chalcopyrite BeSiAs₂ by HSEsol -> total (electronic + ionic) dielectric constant 10.2
Al₂TeS₂ [I4₁md] by r2SCAN+rVV10 -> total (electronic + ionic) dielectric constant 7.5
HgZn₃Te₄ [I-42m] by r2SCAN+rVV10 -> total (electronic + ionic) dielectric constant 12.5
Dy3GaO6 [Cmc21] by r2SCAN+rVV10 -> total (electronic + ionic) dielectric constant 13.0
Ba4Ti11O26 [P1] by r2SCANh -> total (electronic + ionic) dielectric constant 37.5
CuPt-ordered GaAlAs₂ [R3m] by HSEsol -> total (electronic + ionic) dielectric constant 11.4
Ba₂YInSe₅ [Cmc2₁] by r2SCAN+rVV10 -> total (electronic + ionic) dielectric constant 13.0
calcite-type FeBO3 [R-3c] by HSE -> total (electronic + ionic) dielectric constant 14.8
indium sulfoiodide (InSI) [I4₁/a] by HSE -> total (electronic + ionic) dielectric constant 5.5
γ-copper(II) molybdate by r2SCAN+U, with HSE06's ε∞ -> total (electronic + ionic) dielectric constant 11.8
Ca₃Pb₂O₇ [Cmc2₁] by r2SCANh -> total (electronic + ionic) dielectric constant 18.1
double perovskite Ba₂LuSbO₆ by r2SCANh -> total (electronic + ionic) dielectric constant 19.5